Hf2PbCaO6 [No. 123] by SCAN -> average electron effective mass 0.70 m₀
TaZrSe4, isolated sheet by DFT-LDA -> theoretical energy band gap 0.0 eV
As8Te9 [No. 166] by r²SCAN+D3(BJ) (remark: doubtful: it includes the strain energy of another functional's geometry) -> formation energy from the elements 0.0 eV atom⁻¹
ZnRu2Ni [No. 123] by DFT (PBEsol) -> mean density of states in a window of roughly ±0.2 eV centred on EF 1.288 states/eV per atom, Fermi velocity averaged over the Fermi surface 3.109 10⁵ m/s, shear modulus (VRH average) 55.97 GPa, isotropic Young's modulus in the Voigt–Reuss–Hill (VRH) scheme 155.9 GPa, single-crystal elastic constant C11 333.9 GPa, single-crystal elastic constant C12 208.5 GPa